ScTa₃B₄ in Pmm2 by DFT-r2SCAN -> D_calc 11.24 g/cm3, mean NN distance 2.141 angstrom, lattice parameter a 3.139 angstrom, unit-cell edge length b 3.335 angstrom, lattice parameter c 8.909 angstrom, average Sc-site bond length (7 nearest neighbors) 2.514 angstrom
C₃H₃N₇O₃ in P-1 by r2SCAN+D3(BJ) (remark: doubtful) -> electron effective mass m* 8.98 m0
Rb₂AgAsF₆ in Fm-3m by DFT-HSE06 (remark: doubtful: it includes the strain energy of another functional's geometry) -> E_f -2.2 eV/atom
ZrNb3C2P2 in P3m1 by vdW-DF3-opt1 -> E_f -1.0 eV/atom
ErLuNi₂Ga₄ in Amm2 by DFT-HSE06 -> computed bandgap 0.0 eV
TaWCo₆ in Pmm2, (001) plane strained biaxially by -1% by DFT-PBEsol -> lattice parameter a 4.015 angstrom, unit-cell edge length b 5.031 angstrom, lattice parameter c 4.478 angstrom, D_calc 13.19 g/cm3, mean NN distance 2.461 angstrom, distance from tungsten to the closest atom in its first coordination shell 2.504 angstrom
Ba3FeTa2O9 in P-3m1, +1.5% biaxial strain in the (0001) plane by DFT-PBEsol -> volume 14 A^3/atom
V₅InC₂ in Immm, at the lattice parameters of V₅AlC₂ by r2SCAN+rVV10 -> near-Fermi-level density of states (DOS, window half-width ≈ 0.2 eV) 0.475 states/eV per atom
AuVS₂ in R-3m, under 15 GPa by WC -> near-Fermi-level density of states (DOS, window half-width ≈ 0.2 eV) 0.356 states/eV per atom, average electron speed at the Fermi level 4.154 10⁵ m/s
BaGd₂Se₃ in P-3m1, at the lattice parameters of BaLa₂Se₃ by PET-OMat-S (machine-learned potential) -> compression modulus 34 GPa
Pt2Al in Pnma, +2.4% biaxial strain in the (010) plane by MN12-SX -> computed bandgap 0.0 eV
TaRhCo₄ in F-43m by DFT-r2SCAN (remark: doubtful) -> VRH shear modulus G 84.32 GPa, Young's modulus (Voigt–Reuss–Hill average) 225.7 GPa, C11 339.6 GPa, C12 179.1 GPa, C44 87.16 GPa, νH 0.338